Computed values

Calculations on Sn3O4 (P21/c, no. 14) (+1.5% strain along [001], no Poisson relaxation) with rev-vdW-DF2 yield a mean electron mass of 0.60 m_e.
With r²SCAN, we obtain for gamma-TeO2 (P212121, no. 19) (under uniaxial strain of +2% in the [001] direction) a mean electron mass of 0.67 m_e.
Calculations on C2H6Zn (P21/c) (at 2 GPa) with HSE12 yield a mean electron mass of 0.93 m_e.
With LAK, we obtain for CdN4H8Cl2 (C2/m, no. 12) a mean electron mass of 0.82 m_e.
Calculations on SrNiH6 (R-3m) with r²SCAN yield a mean electron mass of 0.43 m_e.
Calculations on K4ThSe4 (C2/m, no. 12) with DFT-LDA yield a mean electron mass of 0.41 m_e.
Calculations on Cd2Mg4S5Se (P3m1, no. 156) ([11-20], [0001] shear strain component = +4.5%) with r²SCAN yield a mean electron mass of 0.27 m_e.
With HISS, we obtain for C8H12 (C2/c, no. 15) (under 6 GPa pressure) a mean electron mass of 0.90 m_e.